Simulation summary

Within v2-sregTM, PuO2 (space group Fm-3m) is found to have a largest local magnetic moment (spin contribution) of 4.140 μB.